Computed values

Tl₂Ag₂HgZn₃As₄Se₁₂ in C2, temperature: 300; r2SCAN; lattice thermal conductivity along c at 300 K by the Boltzmann equation in r2SCAN 0.28 W/(m K)
SbPo₂Te₂ in R-3m, (01-15)-oriented surface; r2SCAN+rVV10; surface energy 0.27 J/m²
SrHf₃S₆ in C2/m; r2SCAN+rVV10, from the Fermi surface; mean plasma frequency 3.58 eV
Cu3Ge2Si3P6 in I-43m, (110) surface; r2SCAN; work function 4.91 eV
PtZn₄ in P2₁3, (201)-oriented surface; r2SCAN; work function 4.52 eV
Ti2Nb2C3Cl2 in R-3m; vdW-DF3-opt2; formation energy -1.15 eV per atom
olivine-type Mg₂GeSe₄; Boltzmann equation in r2SCAN; share of the lattice thermal conductivity that is tunnelling between modes at 300 K by the Boltzmann equation in r2SCAN 9.00 %; ratio of the best direction's lattice thermal conductivity to the worst's at 300 K by the Boltzmann equation in r2SCAN 1.97; lattice thermal conductivity in its worst direction at 300 K by the Boltzmann equation in r2SCAN 1.90 W/(m K); mean width of the phonons, as a share of their frequency, at 300 K by the Boltzmann equation in r2SCAN 2.40 %; mean lattice thermal conductivity at 300 K by the Boltzmann equation in r2SCAN 2.75 W/(m K)
Cu(BF₄)F in P2₁/c; derived from displacements and Berry phases for the dielectric response (r2SCAN+U+rVV10); lowest polar vibration 83 cm⁻¹
SrRh2O4 in P2/c; r2SCAN; formation energy -1.59 eV per atom
iron diboride in Pmmn; PBEsol; magnetic moment 0.00 μB per atom
Tl₂BaTe₂ in R-3m; rev-vdW-DF2; formation energy -0.89 eV per atom
iridium monoboride in P-6m2, (21-31)-oriented surface; r2SCAN; surface energy 2.06 J/m²